First-principles data

film of PdPb2 on InP (001) by r2SCAN meta-GGA -> interfacial energy σ 0.62 J m⁻²
film of Sb on 3C-SiC (110) by r2SCAN meta-GGA -> interfacial energy σ 2.11 J m⁻²
Y3Si5 on CdTe(110) by r2SCAN meta-GGA -> interfacial energy σ 0.02 J m⁻²
film of V on 4H-SiC (000-1) by r2SCAN meta-GGA -> interfacial energy σ 1.03 J m⁻²
film of Hf5Sn3 on SiGe (110) by r2SCAN meta-GGA -> interfacial energy σ -0.13 J m⁻²
film of V3Ir on Si (111) by r2SCAN meta-GGA -> interfacial energy σ 0.37 J m⁻²
film of V3Si on Si (110), with Ge segregation by r2SCAN meta-GGA -> interfacial energy σ 0.78 J m⁻²
YZn12 on ZnSe(110) by r2SCAN meta-GGA -> interfacial energy σ 0.69 J m⁻²
ScRh3 on Si(110) by r2SCAN meta-GGA -> interfacial energy σ -1.76 J m⁻²
film of LaZn4 on SiGe (001) by r2SCAN meta-GGA -> interfacial energy σ 0.32 J m⁻²
film of ZrCu5 on CdZnTe2 (001) by r2SCAN meta-GGA -> interfacial energy σ 0.53 J m⁻²
film of VCoSi on 4H-SiC (0001) by r2SCAN meta-GGA -> interfacial energy σ 2.66 J m⁻²